{"formula": "IrCs2FCl5", "sg": "I4mm", "xc": "PBEsol", "formation energy [eV per atom]": -1.45}
{"formula": "InIr2Zr", "sg": "I4/mmm", "xc": "r²SCAN", "formation energy [eV per atom]": -0.73}
{"formula": "In2ZrHf3Mg2", "sg": "Fmmm", "xc": "MS0", "remark": "doubtful: it includes the strain energy of another functional's geometry", "formation energy [eV per atom]": -0.16}
{"formula": "Cr2TaNbF12", "sg": "I4/mmm", "xc": "PBEsol", "formation energy [eV per atom]": -2.60}